Simulation summary

trigonal NaPbGaF6 in #149; r²SCAN; electron density-of-states effective mass 0.68 m_0; effective conduction band density of states (300 K) 1.4e+19 per cm³; splitting between the lowest and second-lowest conduction bands 1.64 eV; hole effective mass mp* 1.2 m_0; hole density-of-states effective mass 1.9 m_0; effective density of states for holes at T = 300 K 6.6e+19 per cm³
orthorhombic BaLaZn4 in #44; r²SCAN; DOS at the Fermi level 0.73 per eV per atom